Within r2SCAN molecular dynamics, one impact of a neutral 35 eV Ar atom on Cl-modified Si(100) (10.2 Cl nm⁻² added to the bare p(2×2) buckled-dimer reconstruction) (0° incidence, line of flight 1.55 Å from Cl located 0.7 Å under the top and 1.81 Å from Cl located 1.9 Å under the top, surface temperature 0 K, depths relative to the host's highest atom, below positive) (remark: one trajectory, not a mean) is found to have a ΔPE at 1 fs of -0.02 eV, a ΔPE at 6 fs of 0.05 eV, a ΔPE at 11 fs of 0.64 eV, a ΔPE at 16.1 fs of 3.10 eV, a ΔPE at 21.5 fs of 6.65 eV and a ΔPE at 27.4 fs of 6.44 eV.
Within r2SCAN molecular dynamics, one impact of a neutral 35 eV Ar atom on O/Mo(110) (2×1), θ = 0.5 ML, threefold-hollow adsorption (incident along the normal, on a line that passes 0.97 Å from Mo 0.1 Å below the top and 1.70 Å from Mo at the top, slab at 0 K, depths below the host's highest atom, negative above it) (remark: one trajectory, not a mean) is found to have a ΔPE at 136.6 fs of 19.44 eV and a ΔPE at 346.6 fs of 11.06 eV.
Within r2SCAN molecular dynamics, the recoil ejection of AlF from the surface of clean Al(111) surface after addition of 14.5 F/nm² (outward-normal kick to the whole AlF group, 1 Al-Al and 4 Al-F bonds to the surface, Al 1.46 Å below the highest atom, 0.83 nm² cell, 0 K, one trajectory, 8.315 eV recoil) is found to have a ΔPE at 134.68 fs of 5.49 eV, a ΔPE at 170.64 fs of 6.31 eV and a ΔPE at 222.94 fs of 6.24 eV.
Within r2SCAN molecular dynamics, the recoil ejection of GeCl from the surface of Ge(111) with a monolayer of Cl in on-top sites (one per top-layer Ge) (5.81 eV center-of-mass recoil of GeCl along the outward normal, with its Ge atom 2.16 Å below the highest atom and 3 Ge-Ge bonds to the substrate, cell area 1.25 nm², T = 0 K, one trajectory) is found to have a ΔPE at 16.56 fs of 0.67 eV, a ΔPE at 34.95 fs of 2.03 eV, a ΔPE at 56.76 fs of 2.99 eV, a ΔPE at 82.99 fs of 3.28 eV, a ΔPE at 114.25 fs of 3.53 eV and a ΔPE at 145.51 fs of 4.16 eV.
Within r2SCAN molecular dynamics, the recoil ejection of O from the surface of β-Si₃N₄(10-10), initially bare, with 2 N replaced by 3 O at 0.8 per nm² (one trajectory with 9.445 eV imparted along the outward normal to the topmost atom, O, held to the surface by 2 O-Si bonds, 1.32 nm² surface cell at 0 K) is found to have a ΔPE at 5.27 fs of 2.36 eV, a ΔPE at 11.93 fs of 5.49 eV, a ΔPE at 21.81 fs of 6.97 eV, a ΔPE at 33.72 fs of 7.18 eV, a ΔPE at 53.19 fs of 8.02 eV and a ΔPE at 75.65 fs of 8.70 eV.
The recoil ejection of HfBr from the surface of hydroxylated monoclinic HfO2(001), with 7.6 bridging OH per nm², then modified (OH replaced by Br: 0.9 per nm²) (one run with HfBr recoiling as a unit at an initial 17.0 eV along the outward normal, bound to the surface by 6 Hf–O bonds, its Hf starting 2.44 Å below the uppermost atom, 1.06 nm² supercell at 0 K) was studied in r2SCAN molecular dynamics (remark: may be off, as the trajectory didn't conserve energy well), where its ΔPE at 14.8 fs equals 1.57 eV, its ΔPE at 31.3 fs equals 3.11 eV, its ΔPE at 47.8 fs equals 4.33 eV, its ΔPE at 65.8 fs equals 5.95 eV, its ΔPE at 88.3 fs equals 7.69 eV and its ΔPE at 115.3 fs equals 8.76 eV.
Within r2SCAN molecular dynamics, one impact of a neutral 50 eV Ar atom on amorphous SiO₂ bearing F, in a rearranged configuration (polar angle 0°, impact parameter 0.81 Å relative to the outermost F and 1.47 Å relative to Si 1.3 Å below the top, 0 K, depth referenced to the highest host atom (negative above)) (remark: the total energy wasn't well conserved; one trajectory, not a mean; a learned potential made the glass) is found to have a ΔPE at 0.8 fs of 0.00 eV, a ΔPE at 5 fs of 0.14 eV, a ΔPE at 9.2 fs of 1.73 eV, a ΔPE at 13.6 fs of 9.86 eV, a ΔPE at 16.6 fs of 13.89 eV and a ΔPE at 18.9 fs of 12.31 eV.
Within r2SCAN molecular dynamics, the recoil ejection of Ge from the surface of Si₀.₅Ge₀.₅(100) (2×1), H-capped on every dimer atom, with 4.9 nm⁻² of the H exchanged for F (kick along the outward normal to the Ge atom, which has 2 Ge-Si and 1 Ge-Ge bonds to the surface and lies 2.62 Å below the highest atom, 1.22 nm² cell at 0 K, one trajectory after a recoil of 7.486 eV) is found to have a ΔPE at 136.3 fs of 5.68 eV, a ΔPE at 173.8 fs of 5.91 eV and a ΔPE at 217.3 fs of 6.34 eV.